Computed values

transition-state theory on rev-vdW-DF2//r2SCAN+rVV10 predicts that the etch step (*O)3Si(OCH3) + HF(g) + HF(g) → (*O)3SiF + CH3OH(g) + HF(g) (HF replacing OCH3, with a second HF as the proton's relay) on α-cristobalite SiO2(101) with 4.9 OCH3 per nm² (1.63 nm² cell) (remark: r2SCAN+rVV10 missed its lab check on barriers) has a log10 of the rate constant in s⁻¹ for reaction from the adsorbed state at 25 °C of -4.4, a log10 of the rate constant in s⁻¹ for reaction from the adsorbed state at 250 °C of 2.0 and a log10 of the rate constant in s⁻¹ for reaction from the adsorbed state at 600 °C of 5.3.